{"compound": "Er2GeI2", "space_group": "P-3m1, #164", "method": "r²SCAN+rVV10", "average atomic basin volume of erbium from Bader analysis [Å3]": 16.8, "average atomic basin volume of germanium from Bader analysis [Å3]": 33.3, "average atomic basin volume of iodine from Bader analysis [Å3]": 45.3}
{"compound": "nickelblödite (Na2Ni(SO4)2·4H2O)", "method": "HSE", "calculated smallest direct gap [eV]": 6.09}
{"compound": "hexagonal zirconium(II) oxide", "method": "r²SCAN", "L* value": 81, "a* (CIELAB colour)": -6, "CIELAB yellow-blue coordinate b*": 7, "chroma in the CIE L*a*b* colour space": 9}
{"compound": "Li2VF4", "space_group": "Imma, #74", "method": "r²SCAN+U shifted to the HSE06 gap", "n(0)": 1.47, "optical permittivity ε_opt": 2.16, "index of refraction at 589 nm": 1.48, "long-wavelength birefringence": 0.052, "refractive-index anisotropy at 589 nm": 0.059, "Abbe value": 68}
{"compound": "MgPtGa2", "space_group": "Cmcm, #63", "method": "r²SCAN", "width of the photon-energy range with hyperbolic dispersion [eV]": 0.00, "mean imaginary dielectric constant ε₂ due to interband transitions at wavelengths of 800 to 2500 nm": 31}
{"compound": "Zr2AuAl3", "space_group": "R-3m", "method": "r²SCAN", "density of states at the Fermi level with spin-orbit coupling [per eV per atom]": 0.50}
{"compound": "MnMoO3(SeO3)·H2O", "space_group": "P-1, #2", "method": "r²SCAN+U", "B/G": 1.89, "longitudinal acoustic velocity [km s⁻¹]": 4.73, "transverse speed of sound [km s⁻¹]": 2.63, "Debye velocity [km s⁻¹]": 2.93, "Debye temperature θD [K]": 382, "κ_min [W/m-K]": 1.1}
{"compound": "Ba2Se3", "space_group": "C2/m, #12", "method": "r²SCAN+rVV10", "m* of holes at 20° from the a-axis [m₀]": 0.78, "hole effective mass along the b axis [m₀]": 0.92, "effective hole mass along a direction tilted 20° from the normal to the a–b plane [m₀]": 1.1}